When HfCoIr<sub>2</sub>Si<sub>4</sub> in Pm (+1.5% biaxial strain in the (001) plane) is calculated with DFT-PBEsol, the average volume per atom is 14.4 Å^3/atom.
We ran PBE+D3(BJ) on Hf<sub>2</sub>VS<sub>6</sub> in C2/m and found that its average volume per atom is 19.9 Å^3/atom.